First-principles data

Crystal & System & Theory & Remark & Result \\
\hline
amorphous InGaZnO_x (In/Ga/Zn molar ratio 3/1/1) & O atom (neighbours Ga at 1.94 Å (which has 4 O), Zn at 2.06 Å (4 O), In at 2.20 Å (5 O), In at 2.40 Å (5 O); 2.63 Å from the defect) at an O vacancy (charge +2; the missing O was bonded to 3 In; nearest metals In at 2.2 Å, In at 2.5 Å, In at 3.1 Å, Ga at 3.5 Å and In at 3.5 Å), 1 eV smearing, energy calibration from the experimental ZnO peak position & r²SCAN with a full core hole & such values missed their lab check; a learned potential made the glass & onset of the O K-edge absorption (where the cross-section reaches 0.25 Mb) 531.40 eV; centroid of the O K-edge absorption (over 528 to 548 eV) 538.28 eV; peak energy of the O K-edge absorption (1st of 2 peaks) 534.1 eV; peak energy of the O K-edge absorption (2nd of 2 peaks) 538.3 eV \\
amorphous Ga-Zn mixed oxide with a molar Ga-to-Zn ratio of 1:5 & O atom (neighbours Zn at 1.92 Å (which has 3 O), Zn at 1.95 Å (4 O), Zn at 2.01 Å (4 O), Zn at 2.20 Å (4 O)), defect-free, melt-quenched sample 2, broadened by 1 eV, energy scale aligned to the experimental peak of ZnO & r²SCAN with a full core hole & such values missed their lab check; a learned potential made the glass & onset of the O K-edge absorption (where the cross-section reaches 0.25 Mb) 531.90 eV; centroid of the O K-edge absorption (over 528 to 548 eV) 538.43 eV; peak energy of the O K-edge absorption (1st of 3 peaks) 533.1 eV; peak energy of the O K-edge absorption (2nd of 3 peaks) 537.0 eV; peak energy of the O K-edge absorption (3rd of 3 peaks) 542.0 eV \\
amorphous InGaZnO_x (In/Ga/Zn molar ratio 1/1/2) & O atom (neighbours Zn at 1.96 Å (which has 4 O), Zn at 1.98 Å (4 O), Zn at 2.01 Å (4 O), In at 2.20 Å (6 O); 2.57 Å from the defect) at an O vacancy (charge 0; the missing O was bonded to 1 Ga and 3 Zn; nearest metals Ga at 1.4 Å, Zn at 1.7 Å, Zn at 2.0 Å, Zn at 2.2 Å and In at 2.9 Å), 1 eV smearing, energy calibration from the experimental ZnO peak position & LAK with a full core hole on r²SCAN geometries & such values missed their lab check; a learned potential made the glass & onset of the O K-edge absorption (where the cross-section reaches 0.25 Mb) 531.73 eV; centroid of the O K-edge absorption (over 528 to 548 eV) 538.89 eV; peak energy of the O K-edge absorption (1st of 4 peaks) 533.6 eV; peak energy of the O K-edge absorption (2nd of 4 peaks) 537.4 eV; peak energy of the O K-edge absorption (3rd of 4 peaks) 541.7 eV; peak energy of the O K-edge absorption (4th of 4 peaks) 543.5 eV \\
amorphous Ga-Zn mixed oxide with a molar Ga-to-Zn ratio of 5:1 & O atom (neighbours Ga at 1.84 Å (which has 4 O), Ga at 1.91 Å (5 O), Ga at 1.98 Å (5 O)), defect-free, melt-quenched sample 5, broadened by 1 eV, energy scale aligned to the experimental peak of ZnO & r²SCAN with a full core hole & such values missed their lab check; a learned potential made the glass & onset of the O K-edge absorption (where the cross-section reaches 0.25 Mb) 532.80 eV; centroid of the O K-edge absorption (over 528 to 548 eV) 539.00 eV; peak energy of the O K-edge absorption (1st of 3 peaks) 534.5 eV; peak energy of the O K-edge absorption (2nd of 3 peaks) 539.0 eV; peak energy of the O K-edge absorption (3rd of 3 peaks) 545.1 eV \\
amorphous In-Ga-Zn oxide (In:Ga:Zn = 10:1:1) & O atom (neighbours Ga at 1.90 Å (which has 4 O), In at 2.15 Å (5 O), In at 2.17 Å (5 O)), defect-free, quenched sample 7, 1 eV broadening, energy scale calibrated to ZnO's measured peak & r²SCAN with a full core hole & such values missed their lab check; a learned potential made the glass & onset of the O K-edge absorption (where the cross-section reaches 0.25 Mb) 531.48 eV; centroid of the O K-edge absorption (over 528 to 548 eV) 538.28 eV; peak energy of the O K-edge absorption (1st of 3 peaks) 533.2 eV; peak energy of the O K-edge absorption (2nd of 3 peaks) 537.2 eV; peak energy of the O K-edge absorption (3rd of 3 peaks) 546.2 eV \\
amorphous InGaZnO_x (In/Ga/Zn molar ratio 1/2/1) & O atom (neighbours Ga at 1.81 Å (which has 4 O), Zn at 1.98 Å (4 O), In at 2.06 Å (5 O)), defect-free, melt-quenched sample 5, broadened by 1 eV, energy scale aligned to the experimental peak of ZnO & LAK with a full core hole on r²SCAN geometries & such values missed their lab check; a learned potential made the glass & onset of the O K-edge absorption (where the cross-section reaches 0.25 Mb) 531.48 eV; centroid of the O K-edge absorption (over 528 to 548 eV) 538.52 eV; peak energy of the O K-edge absorption (1st of 3 peaks) 535.0 eV; peak energy of the O K-edge absorption (2nd of 3 peaks) 537.4 eV; peak energy of the O K-edge absorption (3rd of 3 peaks) 545.7 eV \\
amorphous In-Zn oxide (In:Zn = 1:2) & O atom (neighbours In at 2.04 Å (which has 5 O), In at 2.10 Å (6 O), In at 2.20 Å (5 O), Zn at 2.40 Å (5 O)), defect-free, quenched sample 4, 1 eV broadening, energy scale calibrated to ZnO's measured peak & r²SCAN with a full core hole & such values missed their lab check; a learned potential made the glass & onset of the O K-edge absorption (where the cross-section reaches 0.25 Mb) 531.10 eV; centroid of the O K-edge absorption (over 528 to 548 eV) 538.51 eV; peak energy of the O K-edge absorption (1st of 5 peaks) 533.3 eV; peak energy of the O K-edge absorption (2nd of 5 peaks) 536.7 eV; peak energy of the O K-edge absorption (3rd of 5 peaks) 539.9 eV; peak energy of the O K-edge absorption (4th of 5 peaks) 541.3 eV \\
amorphous In-Ga-Zn oxide (In:Ga:Zn = 3:2:1) & O atom (of a hydroxyl; neighbours Zn at 1.97 Å (which has 5 O), Zn at 2.16 Å (4 O), In at 2.22 Å (6 O); H at 0.984 Å; 0.98 Å from the defect) at interstitial H (charge +1; as a hydroxyl; nearest metals Zn at 2.4 Å, In at 2.5 Å, Zn at 2.5 Å, Ga at 2.6 Å and Zn at 2.7 Å), 1 eV broadening, energy scale calibrated to ZnO's measured peak & LAK with a full core hole on r²SCAN geometries & such values missed their lab check; a learned potential made the glass & onset of the O K-edge absorption (where the cross-section reaches 0.25 Mb) 533.79 eV; centroid of the O K-edge absorption (over 528 to 548 eV) 539.38 eV; peak energy of the O K-edge absorption (the only peak) 537.8 eV \\
amorphous In-Ga-Zn oxide (In:Ga:Zn = 1:4:1) & O atom (neighbours Ga at 1.79 Å (which has 4 O), Ga at 1.84 Å (4 O), Ga at 1.93 Å (5 O); 2.23 Å from the defect) at an O vacancy (charge +2; the missing O was bonded to 3 Ga; nearest metals Ga at 2.4 Å, Ga at 2.7 Å, Ga at 2.9 Å, Ga at 3.3 Å and Ga at 3.5 Å), 1 eV broadening, energy scale calibrated to ZnO's measured peak & LAK with a full core hole on r²SCAN geometries & such values missed their lab check; a learned potential made the glass & onset of the O K-edge absorption (where the cross-section reaches 0.25 Mb) 533.08 eV; centroid of the O K-edge absorption (over 528 to 548 eV) 538.94 eV; peak energy of the O K-edge absorption (1st of 3 peaks) 534.8 eV; peak energy of the O K-edge absorption (2nd of 3 peaks) 536.4 eV; peak energy of the O K-edge absorption (3rd of 3 peaks) 541.3 eV \\
amorphous In-Ga-Zn oxide (In:Ga:Zn = 1:3:2) & O atom (neighbours Zn at 1.98 Å (which has 4 O), Zn at 2.02 Å (5 O), Ga at 2.03 Å (5 O), In at 2.07 Å (4 O)), defect-free, quenched sample 7, 1 eV broadening, energy scale calibrated to ZnO's measured peak & LAK with a full core hole on r²SCAN geometries & such values missed their lab check; a learned potential made the glass & onset of the O K-edge absorption (where the cross-section reaches 0.25 Mb) 531.98 eV; centroid of the O K-edge absorption (over 528 to 548 eV) 538.80 eV; peak energy of the O K-edge absorption (1st of 3 peaks) 535.1 eV; peak energy of the O K-edge absorption (2nd of 3 peaks) 538.4 eV; peak energy of the O K-edge absorption (3rd of 3 peaks) 543.5 eV \\
amorphous Ga-Zn mixed oxide with a molar Ga-to-Zn ratio of 1:2 & O atom (neighbours Ga at 1.80 Å (which has 4 O), Zn at 1.91 Å (4 O), Zn at 1.92 Å (4 O)), defect-free, melt-quenched sample 5, broadened by 1 eV, energy scale aligned to the experimental peak of ZnO & r²SCAN with half a core hole & such values missed their lab check; a learned potential made the glass & onset of the O K-edge absorption (where the cross-section reaches 0.25 Mb) 532.15 eV; centroid of the O K-edge absorption (over 528 to 548 eV) 539.49 eV; peak energy of the O K-edge absorption (1st of 2 peaks) 534.5 eV; peak energy of the O K-edge absorption (2nd of 2 peaks) 538.6 eV \\
amorphous InGaZnO_x (In/Ga/Zn molar ratio 1/1/4) & O atom (of a hydroxyl; neighbours Zn at 2.03 Å (which has 5 O), Zn at 2.06 Å (4 O), In at 2.33 Å (6 O); H at 0.997 Å; 1.0 Å from the defect) at interstitial H (charge +1; as a hydroxyl; nearest metals Zn at 2.4 Å, In at 2.5 Å, Zn at 2.5 Å, In at 2.6 Å and Zn at 2.7 Å), 1 eV smearing, energy calibration from the experimental ZnO peak position & LAK with a full core hole on r²SCAN geometries & such values missed their lab check; a learned potential made the glass; includes a lasting rearrangement of the glass & onset of the O K-edge absorption (where the cross-section reaches 0.25 Mb) 533.44 eV; centroid of the O K-edge absorption (over 528 to 548 eV) 539.33 eV; peak energy of the O K-edge absorption (the only peak) 538.5 eV \\
amorphous In-Ga mixed oxide with a molar In-to-Ga ratio of 1:2 & O atom (neighbours Ga at 1.87 Å (which has 4 O), Ga at 1.88 Å (4 O), Ga at 1.97 Å (4 O)), defect-free, melt-quenched sample 8, broadened by 1 eV, energy scale aligned to the experimental peak of ZnO & r²SCAN with a full core hole & such values missed their lab check; a learned potential made the glass & onset of the O K-edge absorption (where the cross-section reaches 0.25 Mb) 533.09 eV; centroid of the O K-edge absorption (over 528 to 548 eV) 538.53 eV; peak energy of the O K-edge absorption (1st of 2 peaks) 534.9 eV; peak energy of the O K-edge absorption (2nd of 2 peaks) 546.4 eV \\
amorphous InGaZnO_x (In/Ga/Zn molar ratio 2/3/1) & O atom (neighbours Ga at 1.84 Å (which has 4 O), Ga at 1.87 Å (4 O), In at 2.17 Å (5 O); 2.86 Å from the defect) at an O vacancy (charge +2; the missing O was bonded to 2 Ga and 1 Zn; nearest metals Zn at 2.2 Å, In at 2.5 Å, Ga at 2.7 Å, Ga at 3.0 Å and Zn at 3.2 Å), 1 eV smearing, energy calibration from the experimental ZnO peak position & r²SCAN with a full core hole & such values missed their lab check; a learned potential made the glass & onset of the O K-edge absorption (where the cross-section reaches 0.25 Mb) 532.83 eV; centroid of the O K-edge absorption (over 528 to 548 eV) 538.41 eV; peak energy of the O K-edge absorption (1st of 2 peaks) 534.6 eV; peak energy of the O K-edge absorption (2nd of 2 peaks) 543.0 eV \\
amorphous Ga-Zn mixed oxide with a molar Ga-to-Zn ratio of 2:1 & O atom (neighbours Ga at 1.83 Å (which has 4 O), Ga at 1.88 Å (5 O), Ga at 1.91 Å (4 O); 3.2 Å from the defect) at an O vacancy (charge 0; the missing O was bonded to 2 Ga and 1 Zn; nearest metals Ga at 1.5 Å, Ga at 1.6 Å, Zn at 3.3 Å, Ga at 3.3 Å and Ga at 3.5 Å), 1 eV smearing, energy calibration from the experimental ZnO peak position & LAK with a full core hole on r²SCAN geometries & such values missed their lab check; a learned potential made the glass & onset of the O K-edge absorption (where the cross-section reaches 0.25 Mb) 532.96 eV; centroid of the O K-edge absorption (over 528 to 548 eV) 539.26 eV; peak energy of the O K-edge absorption (1st of 3 peaks) 534.6 eV; peak energy of the O K-edge absorption (2nd of 3 peaks) 538.0 eV; peak energy of the O K-edge absorption (3rd of 3 peaks) 540.2 eV \\
amorphous In-Zn mixed oxide with a molar In-to-Zn ratio of 1:5 & mean spectrum of 8 random O atoms, defect-free, melt-quenched sample 4, broadened by 1 eV, energy scale aligned to the experimental peak of ZnO & r²SCAN with a full core hole & such values missed their lab check; a learned potential made the glass & onset of the O K-edge absorption (where the cross-section reaches 0.25 Mb) 531.78 eV; centroid of the O K-edge absorption (over 528 to 548 eV) 538.66 eV; peak energy of the O K-edge absorption (1st of 2 peaks) 534.9 eV; peak energy of the O K-edge absorption (2nd of 2 peaks) 538.2 eV \\